Simulation summary

compound; case; functional; remark; mean energy of the second-lowest Zr d level in the conduction band (above the valence band edge) [eV]; bottom of the second-lowest Zr d level in the conduction band (above the valence band edge) [eV]; top of the second-lowest Zr d level in the conduction band (above the valence band edge) [eV]; filling of the second-lowest Zr d level in the conduction band [%]; share on Zr of the second-lowest Zr d level in the conduction band [%]
InGaZnO4 (R3m) doped with zirconium to 7.7×10²⁰ atoms/cm³ (6.25% of the indium sites); ordered uncharged dopants in a crystal with separate gallium and zinc layers, r2SCAN-optimized lattice of the undoped material, spin-orbit effects ignored; TASK on r²SCAN geometries; not checked against measurements; 5.54; 5.37; 5.63; 0.0; 65